Co9GeSi2 [#59], (100) surface by r2SCAN => work function 4.91 eV
InGa3Sb3As [Pmn21] by HSE06 => calculated smallest direct band-gap energy Eg,dir 0.49 eV, mass density 5.53 g cm⁻³
GeSc6Te5 [#12] by r2SCAN => atomic volume 24.9 Å³/atom
ZrPdAu2 [Pmmn], (001) surface by r2SCAN (remark: on (001), nearest to Au) => dissociative chemisorption energy of H2 with fragments on neighbouring sites at the r²SCAN level -0.05 eV
Au3NbTe4 [#215], (100) surface by r2SCAN+rVV10 => surface energy σ 0.46 J m⁻²
Sb9Te [P-3m1] by r2SCAN+D4 => atomic volume 31.2 Å³/atom
Ru3As2P [Pnma], (010) surface by r2SCAN (remark: on (010), O next to Ru, H to As) => kinetic barrier to dissociative adsorption of H2O gas with the r2SCAN meta-GGA 0.64 eV, Ea(H2O* dissociation, r2SCAN) 1.10 eV, ETS(H2O dissociation, r²SCAN) 0.64 eV, dissociative chemisorption energy of H2O with fragments on neighbouring sites at the r²SCAN level 0.15 eV
Ca7Cu8NiO16 [#38] by r2SCAN+U => E_f -1.88 eV atom⁻¹
N4NiO6 [#7] by r2SCAN+U+rVV10 => E_f -0.45 eV atom⁻¹
S15SeSrZn15 [#31] by r2SCANh => E_f -1.08 eV atom⁻¹
In3LuO6 [#206] by HSE06 => calculated bandgap 3.17 eV
INi6Si6Sm4 [#115] by r2SCAN (remark: 4f moments left out) => magnetic moment 0.00 μ_B/atom
NiRuTe4 [#14], (102) surface by r2SCAN+rVV10 => surface energy σ 0.86 J m⁻²
LaN5TaTi3 [#59] by r2SCAN => bulk modulus B 243 GPa
O4PSb [#11], (100) surface by r2SCAN+rVV10 => IP 6.59 eV
Mg9HgAl4Se16 [C2] by r2SCAN => E_f -1.23 eV atom⁻¹
Li2Ca2MgSiN4 [P21/m] by r2SCAN => atomic volume 11.4 Å³/atom
PtSO4 [C2/c] by HSE06 => calculated bandgap 3.66 eV
Ba8O87P16PdTa16 [#146] by HSE06 => calculated Eg^SOC 2.46 eV
Al5Ga2In5S17Te [#1], Be_{Al} defect by the study of a defect (r2SCAN, against HSE06's band edges) => defect formation energy E_f (EF at midgap, most favorable chemical potentials) 0.75 eV
Al4Ga6Mg3P16Sn3 [#218] by HSE06 => calculated smallest direct band-gap energy Eg,dir 2.34 eV, calculated Eg^SOC 2.31 eV
Ir3Pd13Sb16 [#164], (10-10) surface by RPBE => RPBE adsorption energy of H -0.31 eV, RPBE adsorption energy of S -0.49 eV, DFT-RPBE ΔΔE_ads(H − S) 0.19 eV
Ag2BiO4 [P2/m] by r2SCAN => E_f -0.47 eV atom⁻¹
Hg6Si2O7 [C2/m] by r2SCAN => mass density 8.35 g cm⁻³, decomposition energy ΔEd (compound minus competing phases) 57 meV/atom, E_coh 3.46 eV atom⁻¹; vs expt.: density 9.13 g/cm³ (edgarbaileyite, X-ray density)
F5KMg2S2Sr2 [#139] by HSE06 => calculated bandgap 4.02 eV
Ac3Ba2HN2O2 [#139], (001) surface by r2SCAN+rVV10 => work function 2.44 eV
CuCo5Se8 [F-43m], (210) surface by r2SCAN => surface energy σ 0.84 J m⁻²
N3Nb2Zr [#194] by r2SCAN => atomic volume 11.2 Å³/atom
CsO6Rh3 [#81] by r2SCAN => E_f -1.10 eV atom⁻¹
Bi2CaO4 [#15] by HSE06 => magnetic moment 0.00 μ_B/atom
BiLi7Se2 [#72] by r2SCAN => modulus of elasticity in shear 26 GPa, Young's modulus 60 GPa
Ca4Ga2O12PaTa [#2], (1-12) surface by r2SCAN => surface energy σ 1.17 J m⁻²